Compound; Symmetry; System; Theory; Remark; ²⁷Al Fermi contact coupling A_iso [MHz]; ²⁷Al anisotropic hyperfine constant b (A∥ = a + 2b) [MHz]
wurtzite AlN; P63mc; complex formed by a substitutional hafnium impurity at the aluminum site and a substitutional hafnium impurity at the aluminum site, charge -1, spin 1/2, about Cs symmetry, nucleus: Al with 4 N at 1.85 to 1.91 Å, 3.34 Å from the atom with the most spin, mean of 2 alike; r2SCAN on HSE06 geometries; the isotropic part lacks core polarization; 5.09; 0.32
alpha-Al2O3; R-3c; complex formed by a substitutional calcium impurity at the aluminum site and hydrogen in an interstitial position, charge +1, spin 1/2, about C1 symmetry, nucleus: Al with 6 O at 1.79 to 2.03 Å, 2.01 Å from the atom with the most spin; PBEsol on HSE06 geometries; the isotropic part lacks core polarization; -11.5; 0.67